{"compound": "monoclinic HfO2", "space_group": "P21/c", "system": "Si on Hf's site next to W on Hf's site", "method": "r²SCAN", "(3+/2+) CTL above the VBM [eV]": -0.37, "(2+/+) CTL above the VBM [eV]": 2.57, "(+/0) CTL above the VBM [eV]": 3.18, "(0/-) CTL above the VBM [eV]": 3.91, "(-/2-) CTL above the VBM [eV]": 4.20}
{"compound": "Mg4TeSe2S", "space_group": "P-4m2", "system": "Ni on Mg's site, site 2g at 0 0.5 0.15", "method": "r2SCAN+rVV10 with HSE06 band edges", "no-phonon line energy for hole trapping by the defect in charge state -1 [eV]": 2.06, "reorganisation energy λ for hole capture by a centre of charge -1 [eV]": 0.25, "average phonon energy for hole capture in charge state -1 [meV]": 35, "S (Huang–Rhys, lower bound) for h⁺ capture at q = -1": 7.1, "classical barrier ΔE_b for non-radiative hole capture in the -1 charge state [eV]": 3.34, "PL band maximum ħω_max for radiative capture of a VBM hole in charge state -1 [eV]": 1.81}
{"compound": "Ta0.25Zr0.75Ir3", "space_group": "Pm-3m", "system": "random alloy", "method": "r²SCAN", "mixing enthalpy [meV/atom]": -7.4, "regular-solution interaction parameter [eV per shared site]": -0.158, "density ρ [g cm⁻³]": 18.73, "relative volume of mixing ΔV_mix/V_Vegard [%]": 0.0}
{"compound": "Pt2BaS3", "space_group": "#92", "system": "substitutional vanadium impurity at the Pt site", "method": "r2SCAN with HSE06 band edges", "remark": "further charges may be stable", "no. of unpaired e⁻ (charge +2)": 1, "no. of unpaired e⁻ (charge +1)": 2, "no. of unpaired e⁻ (charge 0)": 3, "no. of unpaired e⁻ (charge -1)": 4}
{"compound": "MgCrO4", "space_group": "Cmcm", "method": "r²SCAN", "distance between the nearest chromium and oxygen atoms [Å]": 1.61, "distance between the nearest magnesium and oxygen atoms [Å]": 2.07}
{"compound": "monoclinic Ga2S3", "space_group": "Cc", "system": "Mg on Ga's site, site 4a at 0 0.07 0", "method": "DD-RSH-CAM", "remark": "further charges may be stable", "(0/-) CTL above the VBM [eV]": 0.96, "(0/-) CTL below the CBM [eV]": 2.56}
{"compound": "ordered Ga0.25Al0.75N(010) slab", "space_group": "#31", "system": "terminated by GaAlN2 over Al2N2", "method": "r²SCAN", "outward displacement of the outermost N atoms relative to the slab centre [Å]": -0.05, "outward displacement of the outermost Al atoms relative to the slab centre [Å]": -0.26, "outward displacement of the outermost Ga atoms relative to the slab centre [Å]": -0.26}
{"compound": "BeHgS2", "space_group": "#33", "system": "substitutional F impurity at the S site, site 4a: 0.11 0.16 0.6", "method": "r2SCAN with HSE06 band edges", "(+/-) CTL above the VBM [eV]": 1.65, "(+/-) CTL below the CBM [eV]": 0.93}
{"compound": "orpiment (As2S3)", "space_group": "#14", "system": "antisite As on the S sublattice, atomic position 4e: 0.06, 0.71, 0.12", "method": "r2SCAN+rVV10 with HSE06 band edges", "remark": "further charges may be stable", "no-phonon line energy for hole trapping by the defect in charge state -1 [eV]": 1.39, "reorganisation energy λ for hole capture by a centre of charge -1 [eV]": 0.23, "average phonon energy for hole capture in charge state -1 [meV]": 26, "S (Huang–Rhys, lower bound) for h⁺ capture at q = -1": 9.0, "classical barrier ΔE_b for non-radiative hole capture in the -1 charge state [eV]": 1.42, "PL band maximum ħω_max for radiative capture of a VBM hole in charge state -1 [eV]": 1.15}
{"compound": "Be2ZnTe3(101) slab", "space_group": "#9", "system": "terminated by Te over ZnBe2Te, from the bulk band edges", "method": "HSE06", "ionization potential [eV]": 5.61}
{"compound": "Ag2SnTeS2", "space_group": "Imm2", "system": "Sr on Ag's site, in the growth that favours it most", "method": "r2SCAN+rVV10 with HSE06 band edges", "defect formation energy with E_F halfway between the VBM and CBM [eV]": 0.76}
{"compound": "Mn2CeSi2(103) slab", "space_group": "#139", "system": "terminated by Mn over Si", "method": "r²SCAN", "azimuthally averaged tensile surface stress [N/m]": 0.4}